With r2SCAN on r2SCAN+rVV10 geometries, we obtain for a free-standing (11-20) film of 6 cation layers cut from α (corundum, R-3c) Ga2O3 (indexed on a 5.0 × 5.0 × 13.4 Å cell, with 4 H2O taken up on each face per 39 Å² cell) (remark: not checked against measurements; some molecules are loosely bound and turn easily; sensitive to the arrangement of H) a magnitude of the vacuum-level step across the film of 0.03 eV.
With PBEsol on r2SCAN+rVV10 geometries, we obtain for a free-standing (100) film of 6 cation layers cut from θ (C2/m) Al2O3 (indexed on a 11.8 × 2.9 × 5.6 Å cell, 2×1 cell, with 2 HCl taken up on each face per 33 Å² cell) (remark: not checked against measurements; some molecules are loosely bound and turn easily; sensitive to the arrangement of H) a magnitude of the vacuum-level step across the film of 0.00 eV.